formula & system & functional & remark & electric quadrupole coupling constant C_Q of the O-17 nucleus [MHz] \\
\hline
a-Ga-Zn-O (cation ratio Ga:Zn = 1:1) & O atom (bonded to 2 Ga and 1 Zn; 3.51 Å from the defect) at interstitial H (charge -1; as a hydroxyl; nearest metals Zn at 2.3 Å, Zn at 2.4 Å, Ga at 2.6 Å, Zn at 2.9 Å and Ga at 2.9 Å) & LAK on r²SCAN geometries & such values missed their lab check; a learned potential made the glass; metals trap two of the electrons; includes a lasting rearrangement of the glass & 4.79 \\
a-In-Zn-O (cation ratio In:Zn = 1:3) & O atom (bonded to 4 Zn; 2.80 Å from the defect) at interstitial H (charge -1; as H on metal; nearest metals Zn at 1.7 Å, Zn at 1.8 Å, Zn at 2.4 Å, Zn at 3.0 Å and Zn at 3.3 Å) & LAK on r²SCAN geometries & such values missed their lab check; a learned potential made the glass; it may ionize in a larger cell; usually not the lowest form at this charge & -2.68 \\